First-principles data

LiNbO3-type ZnGeO3 (space group R3c), ε_[11-20] = -1%, uniaxial by r2SCAN meta-GGA → mean transverse normal strain 0.306 %